Simulation summary

We ran DD-RSH-CAM on C on N's site in wurtzite GaN [P63mc] and found that its shortest C–Ga bond length, q = +1 is 2.00 Å, its off-center displacement of C (charge state +1) is 0.07 Å, its shortest C–Ga bond length, q = 0 is 1.97 Å, its off-center displacement of C (charge state 0) is 0.06 Å, its shortest C–Ga bond length, q = -1 is 1.93 Å and its off-center displacement of C (charge state -1) is 0.00 Å.